First-principles data

Task: estimate the DD-PBE0 + transition-state theory with r2SCAN prefactors result for oxygen vacancy (V_O) in amorphous InGaZnO4 quenched at 270 K/ps (number of atoms: 168, sample index: 1) (remark: a learned potential made the glass; not checked against measurements; the highest saddle's energy is only estimated; corrected for the glass's own relaxation).
Answer: activation energy of the defect's diffusivity at charge +2, 100 to 400 °C 1.71 eV and log10 of the diffusion pre-exponential factor D_0 in cm²/s, charge state +2, 100 to 400 °C -0.1